V4AlInC2 (P-3m1, no. 164), superlattice with a 2 + 2 repeat; MS2; density of states within about 0.4 eV of the Fermi energy: 0.600 states/eV per atom